{"formula": "ordered In₀.₇₅Al₀.₂₅P₀.₅As₀.₅", "sg": "Cm", "xc": "PBEsol", "directionally averaged hole effective mass (harmonic mean) [m_e]": 0.134}
{"formula": "BiLi₃O₄", "sg": "I4̄2m", "xc": "WC", "remark": "doubtful", "directionally averaged hole effective mass (harmonic mean) [m_e]": 1.045}
{"formula": "YBrClI", "sg": "P-1", "case": "+0.5% uniaxial strain along [010]", "xc": "r2SCAN+D3(BJ)", "directionally averaged hole effective mass (harmonic mean) [m_e]": 3.597, "strain-induced change in total energy [meV atom⁻¹]": 0.122, "σ (uniaxial, tension positive) [GPa]": 0.254}
{"formula": "CCdN₂", "sg": "R3̄m", "xc": "GLLB-SC", "remark": "doubtful", "directionally averaged hole effective mass (harmonic mean) [m_e]": 0.768}